crystal, symmetry, system, functional, theoretical band gap [eV]
monoclinic ZrSn3S8, "Cm, monoclinic", -, r2SCAN+D3(BJ), 0.6
monoclinic ordered NbMo2.5W2.5, "P2/c, monoclinic", biaxially strained by +0.5% in the (001) plane, HISS, 0.0
monoclinic CsVAs2S7, "C2, monoclinic", -, DFT-r2SCAN, 0.7
cubic K2TaAlO6, "Fm-3m, cubic", -4.5% axial strain in the [001] direction, DFT-HSE06, 0.0